Task: estimate the HSE06 result for interstitial O near the a-Al₂O₃/a-InGa₃Zn₂O₈ interface (1.2 Å into the amorphous Al2O3 from interface 2, bonded to 1 Ga + 1 O + 1 Zn at charge +2, bonded to 2 Al + 1 Zn at charge -2) (remark: one site in one model; its depth differs with its charge).
Answer: net spin moment (charge state +1) 1 μB, length of the O atom's shortest bond, to O (charge state +1) 1.295 Å, intrinsic atomic orbital (IAO) charge of the O atom (charge state +1) -0.33 e and largest Hirshfeld spin of one atom, on O (charge state +1) 0.56 μB

Task: estimate the r2SCAN result for an O atom (of a hydroxyl; neighbours Zn at 1.94 Å (which has 4 O), In at 2.14 Å (6 O), Zn at 2.14 Å (5 O); H at 0.986 Å; 0.99 Å from the defect) at interstitial H (charge +1; as a hydroxyl; nearest metals In at 2.4 Å, Zn at 2.5 Å, Zn at 2.6 Å, In at 2.6 Å and Ga at 2.7 Å) in amorphous InGaZnO₄ (a-InGaZnO₄) (remark: not checked against measurements; a learned potential made the glass; without the cell's charged background, about 0.2 eV higher per unit of positive charge; with the core hole its sign may differ).
Answer: initial-state O 1s binding-energy shift (relative to its element's mean in the defect-free film) 1.05 eV and initial-state O 1s binding-energy shift (relative to the same atom without the defect) 1.77 eV

Task: estimate the r2SCAN+rVV10 result for a freestanding (010)-oriented monoclinic HfO₂ (P21/c) thin film with a thickness of 8 cation layers (bare) (remark: not checked against measurements; the k-mesh can miss a band edge).
Answer: electron affinity (from the bulk band edge, mean of both faces) 3.70 eV

Task: estimate the rev-vdW-DF2 result for a single P adatom on bare InP(110) (remark: not checked against measurements).
Answer: adsorption energy from the free atom (negative if bound) -2.432 eV

Q: What does B2GP-PLYP-D3(BJ)//ωB97X-D3(BJ) give for RuF₂ → RuF + F (gas phase) (remark: not checked against measurements)?
A: The bond dissociation energy at 0 K is 5.19 eV.

Task: estimate the PBEsol (partly with r2SCAN force constants) + T-matrix and Boltzmann transport result for Hf on C's site in 3C-SiC in F-43m (neutral, Hf relaxed off the site, like an interstitial beside a vacancy, 1e20 defects/cm³) (remark: the same calculation in r2SCAN missed its lab check; may not be converged in the phonon mesh; from a small supercell, whose images affect the defect strongly).
Answer: lattice thermal conductivity at 300 K (free paths limited by boundaries to 20 nm) 24.3 W/(m K), lattice thermal conductivity at 300 K (free paths limited by boundaries to 100 nm) 44.3 W/(m K) and lattice thermal conductivity at 300 K (free paths limited by boundaries to 1000 nm) 61.8 W/(m K)

Task: estimate the optB88-vdW//rev-vdW-DF2 result for the reaction ZnF* → Zn* + F* on Rh(111) (remark: this method puts whole depositions too far uphill).
Answer: reaction energy (each species adsorbed separately) 0.57 eV

Q: What does r2SCAN+rVV10//rev-vdW-DF2 give for splitting of SiH₃OC(CH₃)(CHC(CH₃)(O))* on Ni(111) into co-product adsorbates acetylacetonate (acac*) and SiH₃* (acac: acetylacetonate) (remark: the same calculation in rev-vdW-DF2 missed its lab check; the path may rise further; it probably has a faster way to split; only an estimate, as no saddle converged)?
A: The energy of the transition state relative to the gas-phase reactant is -0.87 eV.

Task: estimate the DD-RSH-CAM result for interstitial Cl in rutile MgF2 in P42/mnm.
Answer: distance from the Cl atom to its nearest neighbour, F (charge +1) 1.73 Å and distance from the Cl atom to its nearest neighbour, Mg (charge -1) 2.32 Å

Q: What does HSE06 give for the •SiO_3 dangling-bond defect in the near-interface region of a nitrided SiO₂/Si(001) stack (5.8 Å into the amorphous SiO2 from interface 1, total charge 0, reaction: Si• + H2 → Si-H + H) (remark: one path at one site in one model; this method missed its lab check)?
A: The forward barrier is 0.38 eV, the reverse barrier is 0.21 eV and the reaction energy (final less initial state) is 0.17 eV.

Q: What does r2SCAN+rVV10//rev-vdW-DF2 give for the reaction NH3* → NH2* + H* on Ru(0001) precovered with 2.0 tmm per nm² (1.02 nm² cell, tmm: trimethylenemethane) (remark: the same calculation in rev-vdW-DF2 missed its lab check on clean surfaces' barriers)?
A: The activation barrier from the adsorbed reactant is 1.07 eV, the reverse activation barrier from the separately adsorbed products is 1.57 eV and the energy of the transition state less that on the clean surface, both relative to the gas is 0.21 eV.

Task: estimate the r2SCAN result for an O atom (bonded to 4 In; 2.63 Å from the defect) at interstitial H (charge -1; as H on metal; nearest metals In at 1.8 Å, In at 2.3 Å, In at 2.4 Å, Zn at 2.7 Å and In at 3.4 Å) in amorphous In-Ga-Zn-O (In:Ga:Zn = 5:1:3) (remark: not checked against measurements; a learned potential made the glass; usually not the lowest form at this charge; includes a lasting rearrangement of the glass; without the cell's charged background, about 0.2 eV higher per unit of positive charge; with the core hole its sign may differ).
Answer: initial-state O 1s binding-energy shift (relative to its element's mean in the defect-free film) 0.10 eV and initial-state O 1s binding-energy shift (relative to the same atom without the defect) -0.14 eV

Q: What does r2SCAN on r2SCAN+rVV10 geometries give for an O atom (in C2H6AlO3; bonded to C and O; accepting an H bond from O) of the adsorbed product of the step O-AlMe2* + O3 → O-AlMe(CH2-OOOH)* (earlier: AlMe3 monomer binds at O-H and loses Me as CH4) on hydroxylated α-Al₂O₃(0001) slab carrying 15.3 bridging OH groups per square nanometer of surface (coverage 0.73 per nm²) (remark: the product may have lower forms)?
A: The Bader charge of O (ground state) is -0.59 e.

Q: What does r2SCAN+rVV10 give for a freestanding (1̄11)-oriented monoclinic ZrO₂ (P21/c) thin film with a thickness of 6 cation layers (with 2 H2O taken up on each face per 44 Å² cell) (remark: not checked against measurements)?
A: The energy relative to the bulk monoclinic (P21/c) phase and free H2O at 0 K is 74.5 meV per cation.

Task: estimate the DD-r2SCAN result for V_Si–Ge_Si in Si (net spin 1 μB at charge -1 and 0 μB at charge -2, in a metastable form at charge -1).
Answer: transition level above valence band (-1/-2) 1.01 eV and transition level below conduction band (-1/-2) 0.14 eV

Task: estimate the r2SCAN ΔSCF on r2SCAN+rVV10 geometries result for a C atom (bonded to H, N and C) of intact adsorbed pyrrole on dehydrated a-SiO₂ surface carrying free OH groups (1.4 per nm²) alongside strained, exposed Si atoms (coverage 0.69 per nm²) (remark: its lab check passed, but had no case like this; one small patch, and a learned potential made the glass; the surface is metastable, as it has a lower form; less sure, as electrons probably drifted into a level that the hole pulls down).
Answer: core-level C 1s binding energy (from the vacuum level of the adsorbate-free surface, calibrated to one measured line) 292.70 eV